compound  functional  remark  activation barrier from the adsorbed reactant [eV]  energy of the transition state relative to the gas-phase reactant [eV]
CH2CNH(ads) → CH2CN(ads) + H(ads) on Si-terminated NiSi2(111)  rev-vdW-DF2  this method missed its lab check  1.57  -0.45